Simulation summary

Task: estimate the r2SCAN meta-GGA result for Cs4MgCl6 (space group R-3c).
Answer: bulk elastic modulus 15 GPa